Simulation summary

| Formula | Symmetry | Case | Method | Remark | Result |
|---|---|---|---|---|---|
| Cu2Ti | P6/mmm | - | hybrid DFT (HSE06) | - | theoretical band gap 0.00 eV |
| L12 Fe3Ga | Pm-3m | Mo substituting for Ga, 1 in 8 | SOGGA | doubtful | substitution energy 1.36 eV |
| LuYLa2O6 | P21/c | neutral lanthanum on the yttrium site (La(Y)), 40-atom supercell, elemental reference states | MS-PBEl | doubtful: it includes the strain energy of another functional's geometry | formation energy 1.21 eV |
| Pt4SSe4Te3 | Pm | neutral platinum on the selenium site (Pt(Se)) (site 1 of 4), cell size N_atoms = 24 | r2SCAN+rVV10 | - | mean outward shift of the defect site's first shell of neighbours -0.070 Å; largest shift of a host atom 0.250 Å |
| Ti3Ta5C8 | R3m | - | r2SCAN+SOC | doubtful: it includes the strain energy of another functional's geometry | formation energy -0.88 eV per atom |
| V2AlC (vanadium aluminum carbide) | - | (11-20)-oriented film, with a thickness of about 7 Å, orientation given in the ordered crystal's own axes | DFT (r2SCAN) | - | density of states within about 0.2 eV of the Fermi level 0.626 states/eV per atom |
| (11-20)-oriented AlTi4C2S surface | P-6m2 | 6.2-Å-thick slab | DFT (r2SCAN) | - | density of states within about 0.2 eV of the Fermi level 0.514 states/eV per atom |
| AlGa4PSb4 | R3m | - | hybrid DFT (HSE06) | - | theoretical band gap 0.00 eV |
| (010)-oriented CoFe2Mn2 surface | Fmmm | 3.9-Å-thick slab | DFT (PBEsol) | - | net magnetic moment 1.19 μB per atom |
| PdNiCo3Fe5 | Cm | - | PBEsol+DMFT | - | largest lasting moment of a d shell in the paramagnet 2.576 μB; largest instantaneous moment of a d shell 2.779 μB |
| NaYO2 (sodium yttrium oxide) | C2/c | neutral hydrogen interstitial (H(i)), 32-atom supercell, elemental reference states | DFT (PBEsol) | - | formation energy 2.43 eV |
| AgW3 | Pm-3m | - | DFT (r2SCAN) | - | density of states within about 0.4 eV of the Fermi level 0.539 states/eV per atom |
| ZnBi2F12 | - | sheet | HISS | - | theoretical widest gap near the Fermi level 5.847 eV; theoretical gap between filled and empty levels 5.847 eV |
| (100)-oriented PtRh2Fe surface | I-4m2 | 7.6-Å-thick slab | DFT (PBEsol) | - | work function 5.04 eV |
| CrAg2O2 | - | (10-10)-oriented film, approx. thickness 10 Å, Au instead of the outermost Ag | DFT (r2SCAN) | - | density of states within about 0.2 eV of the Fermi level 0.242 states/eV per atom; spin polarisation near the Fermi level 63.20 %; largest spin moment on one atom 2.506 μB |
| BeZn4S5 | I-4m2 | (100) surface, 7.4 Å film | hybrid DFT (HSE06) | - | ionization potential 6.74 eV |